{"formula": "amorphous InGaZnO4 with 6.9 OH/nm²", "case": "band of the O-H stretch of hydrogen-bonded OH bonded to Ga (one mode per cell) at the reacting site after the step O-H* + O-AlMe2* → (O)2AlMe* + CH4 (earlier: AlMe3 monomer binds at O-H and loses Me as CH4), 1.2 nm² cell", "xc": "rev-vdW-DF2", "remark": "one small patch, and a learned potential made the glass; the product may have lower forms", "mean length of the stretching bonds [Å]": 0.973}
{"formula": "a-InGaZnO (In:Ga:Zn = 2:1:3)", "case": "O atom (bonded to 2 In and 2 Zn; 3.60 Å from the defect) at interstitial H (charge -1; as H on metal; nearest metals Zn at 1.5 Å, Zn at 1.8 Å, Zn at 1.9 Å, Zn at 2.9 Å and Zn at 3.4 Å)", "xc": "HSE06 on r²SCAN geometries", "remark": "such values missed their lab check; a learned potential made the glass; usually not the lowest form at this charge; includes a lasting rearrangement of the glass", "quadrupole coupling C_Q of ¹⁷O [MHz]": -2.02}